First-principles data

zinc-blende silicon carbide, vanadium incorporated on the silicon sublattice, 3C polytype, charge 0, spin 1/2, about D2d symmetry, nucleus: Si with 4 C at 1.87 to 1.89 Å, 3.1 Å from the atom with the most spin, mean of 8 alike by HSE06 hybrid DFT -> net spin on the atom (in its Voronoi cell) 0.007 electrons, net s spin on the atom (in its PAW sphere) 0.003 electrons, net p spin on the atom (in its PAW sphere) 0.004 electrons
monoclinic HfO2 (P21/c), In on Hf's site next to Sc on Hf's site, charge -1, spin 1/2, about C1 symmetry, nucleus: Hf with 7 O at 2.02 to 2.28 Å, 4.63 Å from the atom with the most spin by DD-PBE0 on HSE06 geometries (remark: a lower, rearranged state exists) -> net spin on the atom (in its Voronoi cell) 0.002 electrons